Calculated properties

According to r2SCAN meta-GGA, As on Al's site in α-Al2O3 (R-3c) (net spin 1 μB at charge -3 and 0 μB at charge -4, in a metastable form at charge -4) (remark: one charge is never the lowest (negative U); an unsure charge correction) has a total mass-weighted distortion ΔQ (-3/-4) of 3.03 amu^½ Å and a largest single-atom relaxation between charge states -3 and -4 of 0.22 Å.

At the r2SCAN meta-GGA level, a pair made of Cd substituting for Ga and Zn substituting for Ga in wurtzite gallium mononitride (P63mc) (net spin 2 μB at charge 0 and 1 μB at charge -1) (remark: depends on the cell's size) shows a total mass-weighted distortion ΔQ (0/-1) of 0.43 amu^½ Å and a largest single-atom relaxation between charge states 0 and -1 of 0.02 Å.